Calculated properties

Calculations on neutral Va_{Mo} (next to 1 S and 5 Se) in a sheet of Mo3S2Se4 (27-atom cell) with HSE06 hybrid DFT yield a calculated largest spacing between adjacent energy levels near the Fermi level of 0.603 eV and a calculated energy gap between occupied and unoccupied states of 0.603 eV.